Calculated properties

Task: estimate the r²SCAN+D3(BJ) result for Rh3 Si1 Y2 (No. 166).
Answer: average DOS within approximately ±0.4 eV of the Fermi level 0.475 states/eV per atom

Task: estimate the r2SCAN result for Mn1 Mo1 V2 (No. 225).
Answer: lowest ω_opt(Γ) (< 0 if imaginary) 253.0 1/cm

Task: estimate the N12 result for the (110) Hf1 O4 Zr1 surface (No. 141) (5.3 Å slab) (remark: doubtful: it includes the strain energy of another functional's geometry).
Answer: surface energy γ 1.71 J/m2

Q: What does HSE06 give for a neutral O vacancy in PbB2ZrO6 (R-3) (30-atom cell, from the pure elements)?
A: The energy of formation is 6.22 eV.

Task: estimate the PBEsol result for Co1 Ga1 Pt1 Ti1 (No. 119).
Answer: lowest ω_opt(Γ) (< 0 if imaginary) 129.6 1/cm

Task: estimate the PBEsol result for Cs2 Pd1 S2 (No. 71) (remark: without LO-TO splitting).
Answer: highest-frequency Γ mode without LO–TO splitting 316 1/cm

Q: What does HSE03 give for the (001) Mo4 V1 surface (No. 12) (10.7 Å slab)?
A: The work function φ is 3.88 eV.

Q: What does PBEsol give for SrCaNi3 (P3m1) (remark: without LO-TO splitting)?
A: The highest-frequency Γ mode without LO–TO splitting is 284 1/cm.

Task: estimate the r2SCAN result for Ba4 Ge1 Si1 (No. 166).
Answer: unit cell dimension a 5.660 Å and c lattice constant 27.73 Å

Task: estimate the PBEsol result for Mn1 Ni1 Rh4 Se12 (No. 2).
Answer: average DOS within approximately ±0.4 eV of the Fermi level 0.425 states/eV per atom, spin polarization P close to the Fermi level -14.36 %, highest spin magnetic moment among all atomic sites 1.194 Bohr magnetons and mixing energy relative to Rh2NiSe6 and Rh2MnSe6 in the C2/m structure -2.310 meV atom⁻¹

Q: What does HSE06 give for a Ti-for-Ta substitution (next to 12 Pd) in Au2 Pd7 Ta3 (No. 139) (1 out of 6)?
A: The average DOS within approximately ±0.4 eV of the Fermi level is 0.353 states/eV per atom.

Task: estimate the DD-RSH-CAM result for a neutral Zn vacancy (site 2 of 2) in Cd2 S3 Zn1 (No. 8) (supercell of 36 atoms).
Answer: theoretical widest DOS gap near the Fermi level E_F 2.108 eV, net magnetic moment of the simulation cell (spin only) 2 Bohr magnetons and highest spin magnetic moment among all atomic sites 0.306 Bohr magnetons

Task: estimate the r2SCAN result for a Zn-for-Cu substitution (site 2 of 2) in Cu2 I3 (No. 9) (1 out of 12).
Answer: unit cell dimension a 7.284 Å, cell length b 12.66 Å, c lattice constant 7.219 Å, average distance from the dopant site to its 4 nearest neighbors 2.628 Å and ΔV/V (per-atom volumes) 1.233 %

Q: What does HSE06 give for the (11-20) Al5 Ga1 surface (No. 187) (4.3 Å slab) (remark: doubtful: it includes the strain energy of another functional's geometry)?
A: The surface energy γ is 0.92 J/m2.

Task: estimate the HSE06 result for Ni substituting for Ir in BaIr2RhGa4 (R-3m) (1 in 8).
Answer: substitution energy E_sub 0.54 eV

Task: estimate the HSE06 result for Br5 K2 Ni1 (No. 107).
Answer: theoretical widest DOS gap near the Fermi level E_F 0.961 eV, theoretical electronic gap between occupied and empty levels 0.961 eV and highest spin magnetic moment among all atomic sites 1.099 Bohr magnetons

Task: estimate the SCAN+rVV10 result for a Cu-for-Mg substitution in hexagonal MgB2 (Cu doping level: 4.17%) (remark: doubtful: the k-mesh, or the interpolation on it, may be too coarse).
Answer: average DOS within approximately ±0.4 eV of the Fermi level 0.204 states/eV per atom

Task: estimate the MN12-SX result for Al4 As1 Ga3 P6 (No. 8).
Answer: theoretical widest DOS gap near the Fermi level E_F 2.215 eV and theoretical electronic gap between occupied and empty levels 2.215 eV

Q: What does SevenNet-0 (machine-learned potential) give for a neutral Gd vacancy in Gd1 Mn1 Si1 (No. 129) (24-atom simulation cell, with respect to the elemental phases)?
A: The energy of formation is 2.37 eV.

Task: estimate the PBEsol result for the (100) Hf1 Pt1 Sr1 surface (No. 129) (11.7 Å slab).
Answer: surface energy γ 1.23 J/m2

Q: What does r2SCAN give for a Ge-for-Co substitution in L21 Co2FeAl (1 out of 16)?
A: The average DOS within approximately ±0.4 eV of the Fermi level is 0.320 states/eV per atom, the spin polarization P close to the Fermi level is 7.41 %, the net magnetic moment of the simulation cell (spin only) is 41.02 Bohr magnetons and the highest spin magnetic moment among all atomic sites is 3.006 Bohr magnetons.

Task: estimate the HSE12s result for the (001) B19′ NiTi surface (13.9 Å slab) (remark: doubtful: it includes the strain energy of another functional's geometry).
Answer: surface energy γ 1.94 J/m2

Q: What does vdW-DF give for La2 N2 S1 Te1 Ti1 (No. 107) (remark: doubtful: it includes the strain energy of another functional's geometry)?
A: The mixing energy relative to La2TiN2S2 and La2TiN2Te2 in the I4/mmm structure is 5.605 meV atom⁻¹.

Task: estimate the DD-r²SCANH result for a neutral I vacancy (4-fold site) in monoclinic Cs2CdI4 (No. 11) (supercell of 28 atoms) (remark: doubtful).
Answer: theoretical widest DOS gap near the Fermi level E_F 2.697 eV

Task: estimate the PBEsol result for the (001) surface of TiRuO4 (P21/c) (4.9 Å film).
Answer: work function φ 5.65 eV

Task: estimate the PBEsol+D3(BJ) result for a neutral Mg vacancy in Ge1 Mg2 O4 (No. 70) (supercell of 28 atoms).
Answer: net magnetic moment of the simulation cell (spin only) 2 Bohr magnetons and highest spin magnetic moment among all atomic sites 0.233 Bohr magnetons

Task: estimate the PET-OMAD-S (machine-learned potential) result for PtAg5 (C2/m).
Answer: volume 16.3 A^3/atom

Q: What does HSE06 give for Mo3PtSe3STe4 (Cm)?
A: The theoretical bandgap is 0.00 eV.

Q: What does PBEsol give for a (10-11) film of Mn3Sn2 (about 9 Å thick, with Pb for the outermost Sn) (remark: doubtful)?
A: The average DOS within approximately ±0.2 eV of the Fermi level is 0.913 states/eV per atom, the spin polarization P close to the Fermi level is 24.39 % and the highest spin magnetic moment among all atomic sites is 1.935 Bohr magnetons.

Task: estimate the PBEsol result for Al1 Au2 Mg1 (No. 139) (remark: doubtful: it relaxed to a cell whose proportions differ from the given one's by over 8%).
Answer: volume 16.6 A^3/atom

Task: estimate the PBEsol result for the (010) Bi1 Se5 Y6 surface (No. 12) (6.1 Å slab).
Answer: average DOS within approximately ±0.2 eV of the Fermi level 0.615 states/eV per atom

Q: What does PET-OMat-S (machine-learned potential) give for a neutral Cu vacancy (8-fold site) in Cu3 Sr5 (No. 69) (supercell size: 32 atoms, chemical potential limit: Cu-rich)?
A: The energy of formation is 0.25 eV.